Formula & Space group & Theory & Result \\
\hline
cubic YZr$_7$ & No. 225 & DFT (r2SCAN) & formation energy from the elements 0.12 eV atom⁻¹ \\
Ba2MgPt2 & Ibam & DFT (r2SCAN) & Drude plasma energy ħΩ_p 2.57 eV; root-mean-square Fermi velocity 4.06 ×10⁵ m/s; product of resistivity and mean free path 32.9 ×10⁻¹⁶ Ω m²; minimum plasma frequency 1.55 eV; maximum plasma frequency 3.16 eV; ρ × λ (best axis) 23.4 ×10⁻¹⁶ Ω m² \\
orthorhombic AgLa$_3$N & No. 63 & r²SCAN+rVV10 & Re(ε) at 633 nm -5.9; ε$_2$ at 633 nm 11 \\
orthorhombic Ge$_2$IrY & No. 71 & DFT (r2SCAN) & formation energy from the elements -0.88 eV atom⁻¹ \\
Nb2NiZn3 & P63/mmc & DFT (r2SCAN) & DOS at the Fermi level 0.67 per eV per atom \\
rhombohedral Na$_4$Pu$_3$ScSe$_8$ & No. 166 & r²SCAN+rVV10 & absolute value of the spin moment μ$_S$ at the Pu site (SOC included) 4.63 μ_B; spin contribution to the total magnetic moment with SOC 14.56 μB per formula unit \\
PuBr3-type Cl$_3$Dy & - & r²SCAN+rVV10 & in-plane electron mass 1.1 m_e; DOS effective mass m$_d$* of the conduction band 1.2 m_e; effective density of states in the conduction band at 300 K 3.1e+19 cm^-3; energy difference between the first and second conduction bands 0.25 eV; m$_h$* 1.3 m_e; effective hole mass in the layer plane 0.95 m_e \\
Ge2O3F2 & P-1 & DFT (r2SCAN) & splitting of the top two valence bands 0.60 eV \\
Fr2EuF4 & I4/mmm & DFT (r2SCAN) & Re(ε) at 633 nm 2.3; ε$_2$ at 633 nm 0.48 \\
monoclinic Ba$_3$Ga$_2$O$_8$Y & No. 12 & DFT (r2SCAN) & principal component of the electric field gradient at the yttrium site -6.13 ×10²¹ V/m²; Y-site field-gradient asymmetry parameter 0.42; principal component of the electric field gradient at the gallium site -1.77 ×10²¹ V/m²; Ga-site field-gradient asymmetry parameter 0.13; Ga NQCC (absolute value) 7.31 MHz; highest Ga NQR frequency 3.67 MHz \\
trigonal O$_6$Ta$_2$V & No. 162 & r²SCAN+U & DOS effective mass m$_d$* of the conduction band 17 m_e; effective density of states in the conduction band at 300 K 1.7e+21 cm^-3; ΔE to next CB (same spin) 0.00 eV; density of states effective mass of holes 41 m_e; effective density of states at the valence band edge at 300 K 6.6e+21 cm^-3; separation of the two highest valence bands in the VBM spin channel 0.00 eV \\
RhPdAl2 & P4/mmm & DFT (r2SCAN) & average volume per atom 13.7 A^3/atom \\